formula; symmetry; case; theory; remark; result
Co2 Si1; Pnma, #62; anti-site disordering, chemical long-range order 0.74 (1 ordered, 0 random), started with aligned moments, no lattice vibrations, averaged over all directions, both spin channels combined as parallel resistors; LDA + Kubo-Greenwood on PBEsol geometries; "not checked against measurements; may be somewhat high, as the method gives the perfect crystal a resistivity too; spin mixing could raise it; the host has few or slow carriers, so it may be off severalfold; any ferromagnetism of this host is weak, and may not be real"; residual resistivity ρ0 158 uOhm cm
Al; Fm3̄m, #225; randomly distributed substitutional In on Al sites, 25.0 defects per 100 lattice sites, static lattice, directionally averaged; PBEsol + Kubo-Greenwood; a cell changed shape, which a film might not allow; "residual resistivity ρ0 5.3 uOhm cm; concentration-normalised residual resistivity of the defects 0.21 μΩ cm per % of sites"
W; Im3̄m, #229; randomly distributed substitutional Ta on W sites, 25.0 defects per 100 lattice sites, static lattice, directionally averaged; LDA + Kubo-Greenwood on PBEsol geometries; "the extrapolation to zero broadening is over 20% unsure; spin-orbit coupling, which is left out, would probably raise it"; "residual resistivity ρ0 5.3 uOhm cm; concentration-normalised residual resistivity of the defects 0.21 μΩ cm per % of sites"
Al1 Ni1; Pm3̄m, #221; randomly distributed substitutional Si on Al sites, 12% of Al sites, equivalent to 6.1 per 100 total lattice sites, no thermal vibrations, isotropic average; r2SCAN + Kubo-Greenwood on PBEsol geometries; -; "residual resistivity ρ0 3.7 uOhm cm; concentration-normalised residual resistivity of the defects 0.60 μΩ cm per % of sites"
amorphous Ru48Si12N40; -; melt-quenched, atoms at rest; r2SCAN + Kubo-Greenwood on PBEsol geometries; "this method missed its lab check on glasses; some light atoms bonded to each other; quenched so fast that a real film may be bonded otherwise; not fully relaxed; a learned potential made the glass"; residual resistivity 257 uOhm cm
Ta; Im3̄m, #229; randomly distributed substitutional In on Ta sites, 12.0 defects per 100 lattice sites, static lattice, directionally averaged; r2SCAN + Kubo-Greenwood on PBEsol geometries; -; "residual resistivity ρ0 79.8 uOhm cm; concentration-normalised residual resistivity of the defects 6.6 μΩ cm per % of sites"
Cu; Fm3̄m, #225; randomly distributed substitutional Ni on Cu sites, 5.8 defects per 100 lattice sites, static lattice, directionally averaged; LDA + Kubo-Greenwood on PBEsol geometries; -; "residual resistivity ρ0 4.1 uOhm cm; concentration-normalised residual resistivity of the defects 0.71 μΩ cm per % of sites"
Ni1 Si2; Fm3̄m, #225; randomly distributed substitutional F on Si sites, 18% of Si sites, equivalent to 12.1 per 100 total lattice sites, no thermal vibrations, isotropic average; PBEsol + Kubo-Greenwood; "the lattice partly rebuilt itself on relaxing; not fully relaxed"; "residual resistivity ρ0 192 uOhm cm; concentration-normalised residual resistivity of the defects 16 μΩ cm per % of sites"
Rh1 Si1; Pnma, #62; random distribution of silicon vacancies, 24% of Si sites, equivalent to 12.0 per 100 total lattice sites, no thermal vibrations, isotropic average; r2SCAN + Kubo-Greenwood on PBEsol geometries; "the lattice partly rebuilt itself on relaxing; a cell changed shape, which a film might not allow; not fully relaxed"; "residual resistivity ρ0 173 uOhm cm; concentration-normalised residual resistivity of the defects 14 μΩ cm per % of sites"